compound; symmetry; case; theory; calculated energy gap [eV]; experiment
AuRbC2; P42/mmc, No. 131; -; MS2; 2.21; -
ordered In0.8Ga0.2Sb; Imm2, No. 44; -1.2% isotropic strain within the (001) plane; TPSSh; 0.18; unstrained In0.8Ga0.2Sb (alloy, F-43m): band gap 0.23 eV (polycrystal, 300 K, electrical and optical)